Simulation summary

r2SCAN with HSE06's shift predicts that amorphous Ge–Si–Sb–Se (12 at.% Ge, 7 at.% Si, 45 at.% Sb and 36 at.% Se) (remark: a learned potential made the glass) has a n(1550 nm) of 4.304.
r2SCAN with HSE06's shift gives amorphous Ag–Ge–Te–S (15 at.% Ag, 9 at.% Ge, 56 at.% Te and 20 at.% S) (remark: a learned potential made the glass) a n(1550 nm) of 4.484.